Calculations on the sodium lithium ruthenium fluoride NaLiRuF6 (space group C2/c) with r2SCAN yield a nearest neighbours (Ru–F) of 1.90 Å, a nearest neighbours (Li–F) of 1.99 Å and a nearest neighbours (Na–F) of 2.28 Å.

Calculations on BaZn (space group Pm-3m) with r2SCAN yield a nearest neighbours (Ba–Zn) of 3.53 Å.